Calculated properties

Compound; Case; Method; Remark; Result
hydroxylated α-cristobalite SiO2(101) with 4.9 single silanols per nm²; "reaction O-VO(OiPr)2* → O-VO(OH)(OiPr)* + MeCH=CH2 (alkene elimination; following O-H* + VO(OiPr)3 → O-VO(OiPr)2* + iPrOH; the grafted V is bonded to one O of the surface), 1.63 nm² slab cell"; rev-vdW-DF2//r2SCAN+rVV10; not checked against measurements; "forward activation energy 1.73 eV; energy barrier of the reverse surface reaction, from adsorbed products 1.01 eV"
Si(110), with one H on each top Si atom; etch step (*Si)(*SiH)2SiBr + HBr(g) → (*SiH)2SiBr2 + *SiH (HBr breaking the Si-Si back bond), 1.25 nm² cell; RPBE//r2SCAN+rVV10; r2SCAN+rVV10 missed its lab check on barriers; "activation energy E_a with respect to the adsorbed reactant state 2.46 eV; E(TS) − E(separated reactants) 2.48 eV; reverse activation barrier 2.53 eV"
Ge(110), with one H on each top Ge atom; etch step (*Ge)(*GeH)2Ge• + CH3Cl(g) → (*Ge)(*GeH)2GeCl + CH3(g) (the dangling bond taking Cl from CH3Cl), 1.36 nm² cell; HSE06-D3(BJ)//r2SCAN+rVV10 with a CCSD(T) cluster correction; "this method missed its lab check on barriers; semilocal DFT tends to lower or remove radicals' barriers"; "activation energy E_a with respect to the adsorbed reactant state 0.70 eV; E(TS) − E(separated reactants) 0.46 eV; backward activation energy E_a,b (adsorbed products as reference) 0.72 eV; overall reaction barrier, taken as the greatest climb from any state to a later one on the energy profile including desorption 0.70 eV"
a-Si3N4 (4.3 F nm⁻², 4.3 NH nm⁻²); "etch step (*N)2SiF2 + H(g) → (*N)SiF2• + *NH (H• breaking the Si-N back bond, from the N side; once the site has reacted with 1 HF), Si–F = 1.58/1.58 Å and Si–N = 1.72/1.74 Å for one Si of the site before scission of its 1.74 Å bond, 1.16 nm² supercell"; r2SCAN+rVV10; "this method missed its lab check on barriers; a lower path may exist; its edge-sharing tetrahedra may be unusually reactive; one patch of a glass that a learned potential made; one site of one small amorphous model; semilocal DFT tends to lower or remove radicals' barriers; the surface is metastable, as it has a lower form"; "activation energy E_a with respect to the adsorbed reactant state 1.28 eV; E(TS) − E(separated reactants) 1.16 eV; reverse activation barrier 1.56 eV; largest energy rise from any state to a later one on the reaction profile (overall barrier) 1.28 eV"